Simulation summary

PBEsol predicts that K5HF4 [R-3m, rhombohedral] has a ΔEf of -2.22 eV atom⁻¹.

r2SCAN predicts that Y4Ta3NbO16 [C2, monoclinic] (cell parameters taken from Sc4Ta3NbO16) has a hole eff. mass (directional harmonic avg.) of 1.359 m_e.